crystal & space group & theory & lowest optical phonon at the zone centre (negative if imaginary) [cm⁻¹] \\
\hline
GaZnAu2Ba & I-4m2, no. 119 & PET-OMat-S (machine-learned potential) & 48.99 \\